r2SCAN+rVV10 gives In2AsP in P-4m2 a rate of change of the top mode's frequency with pressure of 6.8 cm-1/GPa, a Grüneisen parameter γ$_{i}$ of the highest-wavenumber mode of 1.48, a min. Grüneisen γ (modes ≥ 50 cm-1) of -1.9 and a bulk modulus of 65 GPa.

DFT-r2SCAN gives half-Heusler HfCoSb an elastic tensor component C$_{11}$ of 301 GPa, an elastic tensor component C$_{12}$ of 79.3 GPa and an elastic tensor component C$_{44}$ of 80.7 GPa.